HSE06 run on Sc₄Zn₃Si(10-10) surface (R-3m, #166), 4.0 Å thin film finished: density of states within about 0.2 eV of the Fermi energy = 0.600 states/eV per atom
WC run on Y₂Ni₆B(111) surface (Fm-3m, #225), 8.9 Å thin film finished: density of states within about 0.2 eV of the Fermi energy = 0.557 states/eV per atom
r2SCAN run on Ni3Fe (P63/mmc), (0001) surface, 6.0 Å film finished: density of states within about 0.2 eV of the Fermi energy = 0.728 states/eV per atom, max. atomic spin moment ms = 3.251 μ_B
LDA run on TaV₂N(001) surface (C2/m, #12), 5.6 Å thin film finished: density of states within about 0.2 eV of the Fermi energy = 1.219 states/eV per atom, spin polarisation of the electronic states near the Fermi level = -10.24 %, max. atomic spin moment ms = 0.656 μ_B
HSE06 run on Li₂CdSb, thin (110)-oriented layer, ≈7 Å thick, Cd → Tl substitution at the outermost Cd sites finished: density of states within about 0.2 eV of the Fermi energy = 0.082 states/eV per atom
HSEsol run on SrIrNiZn(11-20) surface (R3m, #160), 4.2 Å thin film finished: density of states within about 0.2 eV of the Fermi energy = 0.407 states/eV per atom
HSE03 run on CaPt₃Si(100) surface (I4mm, #107), 8.0 Å thin film (remark: doubtful) finished: density of states within about 0.2 eV of the Fermi energy = 0.340 states/eV per atom
LDA run on AlB2-type HfB2 (P6/mmm), (11-20) surface, 9.4 Å film finished: density of states within about 0.2 eV of the Fermi energy = 0.476 states/eV per atom
LDA run on Y6P5As (C2/m), (010) surface, 17.9 Å film finished: density of states within about 0.2 eV of the Fermi energy = 0.183 states/eV per atom
r2SCAN run on YZrN₂(11-20) surface (R-3m, #166), 13.2 Å thin film finished: density of states within about 0.2 eV of the Fermi energy = 0.343 states/eV per atom
PBEsol run on Mn₂Pd₃Au₆(100) surface (C2/m, #12), 8.6 Å thin film finished: density of states within about 0.2 eV of the Fermi energy = 0.440 states/eV per atom, spin polarisation of the electronic states near the Fermi level = -16.85 %, max. atomic spin moment ms = 4.005 μ_B
r2SCAN+SOC run on Y₃GaSi₃(100) surface (Imm2, #44), 9.7 Å thin film finished: density of states within about 0.2 eV of the Fermi energy = 0.590 states/eV per atom